Computed values

Formula & Space group & System & Theory & Remark & Result & experiment \\
\hline
Nb2AsP & Cm, monoclinic & - & r2SCAN+rVV10 & - & average volume per atom 16.7 Å^3/atom & - \\
Ru5Rh3 & Amm2, orthorhombic & - & BEEF-vdW & - & average volume per atom 14.0 Å^3/atom & - \\
ZrRhP & F-43m, cubic & - & GW (G0W0 from HSE06) & - & theoretical bandgap 2.03 eV & - \\
NbRhAl2 & P4/mmm & - & hybrid DFT (HSE06) & - & elastic modulus C33 245.6 GPa; elastic modulus C44 131.8 GPa; ν (Hill average) 0.274; longitudinal sound velocity vl (polycrystalline) 6.638 km/s; speed of sound (shear waves, polycrystal) 3.705 km/s; Debye temperature from elastic constants 500.6 K & - \\
Cr2Pt3 & I4/mmm, tetragonal & - & PET-OMat-S (machine-learned potential) & - & formation energy -0.21 eV atom⁻¹ & - \\
MoAlN2 & P3m1, trigonal & - & DFT (PBEsol) & - & lowest zone-center optical phonon frequency (negative if imaginary) 164.9 cm^-1 & - \\
Mg2CuPt3Zn6 & Imm2, orthorhombic & - & DFT (PBEsol) & - & incompressibility 121 GPa & - \\
Rh3Ru & Pm-3m & - & DFT-LDA & - & average DOS within approximately ±0.2 eV of the Fermi level 1.209 states/eV per atom; Fermi velocity averaged over the Fermi surface 5.141 10⁵ m/s & - \\
Rb2Pt & Fm-3m, cubic & - & MACE-MPA-0+D3(BJ) (machine-learned potential) & - & average volume per atom 41.8 Å^3/atom & - \\
B3 MgSe & - & +2.4% equibiaxial strain in (111), other strain components zero & DFT (r2SCAN) & - & lowest zone-center optical phonon frequency (negative if imaginary) 251.4 cm^-1; one-third of the trace of the high-frequency dielectric tensor 4.238; n_avg (long-wavelength limit, mean over directions) 2.059; ne − no -0.007 & unstrained MgSe (phase not stated): refractive index = 2.42 (at 589 nm); unstrained MgSe (rock salt, Fm-3m): electronic permittivity = 5.9 \\
Zr5TaC2N4 & P-6m2, hexagonal & - & DFT (r2SCAN) & - & electrical resistivity at 300 K 26.6 μΩ·cm & - \\
Zn3PCl2I & Pm & - & DFT (r2SCAN) & - & lowest zone-center optical phonon frequency (negative if imaginary) 46.30 cm^-1; one-third of the trace of the high-frequency dielectric tensor 4.513; n_avg (long-wavelength limit, mean over directions) 2.124 & - \\
SrNi2Ge & P6_3/mmc, hexagonal & - & DFT-LDA & - & formation energy -0.46 eV atom⁻¹ & - \\
SrGaB2O6 & R-3 & -1% biaxial strain in the (0001) plane & DFT (PBEsol) & - & lowest zone-center optical phonon frequency (negative if imaginary) 121.0 cm^-1 & - \\
Cs2K3ClI4 & Immm, orthorhombic & - & hybrid DFT (HSE06) & doubtful: the cell and its end members may not have kept one structure & energy of mixing ΔE_mix (reference states: Cs5ClI4 and K5ClI4, both in space group Immm) 12.99 meV per atom & - \\
Na3Ag2AuF6 & C2/m, monoclinic & +1.6% (001) biaxial strain & DFT (r2SCAN) & - & average volume per atom 15.3 Å^3/atom & - \\